Calculated properties

formula	space group	theory	remark	energy of mixing from KCO and RbCO in the I4/mmm structure [meV/atom]
ordered Rb₀.₇₅K₀.₂₅CO	#38	SevenNet-0 (machine-learned potential)	doubtful: the cell and its end members may not have kept one structure	3.727